Calculated properties

Within r2SCAN, half-Heusler YAuSn in F-43m (remark: without LO-TO splitting) is found to have a highest phonon wavenumber at q = 0 (without LO–TO splitting) of 166 cm^-1. Within r2SCAN, cubic Zr₃Ni₂₀B₆ in Fm-3m (remark: without LO-TO splitting) is found to have a highest phonon wavenumber at q = 0 (without LO–TO splitting) of 527 cm^-1. LiTcO4·3H2O in P63mc was studied in r²SCAN+rVV10 (remark: without LO-TO splitting), where its highest phonon wavenumber at q = 0 (without LO–TO splitting) equals 3617 cm^-1. monoclinic MnNbO₄ in C2/m was studied in r²SCAN+U (remark: without LO-TO splitting), where its highest phonon wavenumber at q = 0 (without LO–TO splitting) equals 899 cm^-1. monoclinic Ba₂Co(PO₄)₂ in P2₁/c was studied in r²SCAN+U (remark: has imaginary modes; without LO-TO splitting), where its highest phonon wavenumber at q = 0 (without LO–TO splitting) equals 1164 cm^-1. Within r²SCAN+rVV10, orthorhombic Ba₂AuSe in Pmmn (remark: without LO-TO splitting) is found to have a highest phonon wavenumber at q = 0 (without LO–TO splitting) of 124 cm^-1. Within r²SCAN+rVV10, Sr2AlGeAs in P21/m (remark: without LO-TO splitting) is found to have a highest phonon wavenumber at q = 0 (without LO–TO splitting) of 405 cm^-1. Within r²SCAN+U, Co10Ge3O16 in R-3m (remark: without LO-TO splitting) is found to have a highest phonon wavenumber at q = 0 (without LO–TO splitting) of 739 cm^-1. τ-boride Zr₂Ni₂₁B₆ was studied in r2SCAN (remark: without LO-TO splitting), where its highest phonon wavenumber at q = 0 (without LO–TO splitting) equals 561 cm^-1. orthorhombic NaCrF₆ in Pnma was studied in r²SCAN+U (remark: without LO-TO splitting), where its highest phonon wavenumber at q = 0 (without LO–TO splitting) equals 776 cm^-1. Within r2SCAN, monoclinic SrCa₅O₆ in C2/m (remark: without LO-TO splitting) is found to have a highest phonon wavenumber at q = 0 (without LO–TO splitting) of 479 cm^-1. Within r2SCAN, orthorhombic KNH₂SO₃ in Pbcm (remark: without LO-TO splitting) is found to have a highest phonon wavenumber at q = 0 (without LO–TO splitting) of 3479 cm^-1. Within r2SCAN, monoclinic La₆Cu₆O₁₇ in C2/m (remark: has imaginary modes; without LO-TO splitting) is found to have a highest phonon wavenumber at q = 0 (without LO–TO splitting) of 681 cm^-1. Within r²SCAN+U, monoclinic Bi₂CoTiO₆ in P2₁/c (remark: has imaginary modes; without LO-TO splitting) is found to have a highest phonon wavenumber at q = 0 (without LO–TO splitting) of 653 cm^-1. Within r²SCAN+rVV10, orthorhombic SrCaMgSbAs in Cmc2₁ (remark: without LO-TO splitting) is found to have a highest phonon wavenumber at q = 0 (without LO–TO splitting) of 294 cm^-1. monoclinic BiS₂ in C2/m was studied in r²SCAN+rVV10 (remark: without LO-TO splitting), where its highest phonon wavenumber at q = 0 (without LO–TO splitting) equals 494 cm^-1. triclinic Ag₃AuF₁₂ in P-1 was studied in PBEsol+U (remark: without LO-TO splitting), where its highest phonon wavenumber at q = 0 (without LO–TO splitting) equals 632 cm^-1. rhombohedral CdInSbSe in R3m was studied in r²SCAN+rVV10 (remark: without LO-TO splitting), where its highest phonon wavenumber at q = 0 (without LO–TO splitting) equals 190 cm^-1. Within r2SCAN, monoclinic Rb₂U₂O₇ in P2₁/c (remark: without LO-TO splitting) is found to have a highest phonon wavenumber at q = 0 (without LO–TO splitting) of 775 cm^-1. rhombohedral CaBi₂TiO₆ in R3 was studied in r2SCAN (remark: without LO-TO splitting), where its highest phonon wavenumber at q = 0 (without LO–TO splitting) equals 667 cm^-1. Within r2SCAN, BaLa4Cu5O12 in P4/m (remark: without LO-TO splitting) is found to have a highest phonon wavenumber at q = 0 (without LO–TO splitting) of 604 cm^-1. Within r²SCAN+rVV10, orthorhombic Ba₂MnS₃ in Pnma (remark: without LO-TO splitting) is found to have a highest phonon wavenumber at q = 0 (without LO–TO splitting) of 321 cm^-1. hexagonal Sr₄Ta₂O₉ in P6₃/m was studied in r2SCAN (remark: without LO-TO splitting), where its highest phonon wavenumber at q = 0 (without LO–TO splitting) equals 814 cm^-1. orthorhombic Ca₂BiTaO₆ in Cmc2₁ was studied in r2SCAN (remark: without LO-TO splitting), where its highest phonon wavenumber at q = 0 (without LO–TO splitting) equals 865 cm^-1.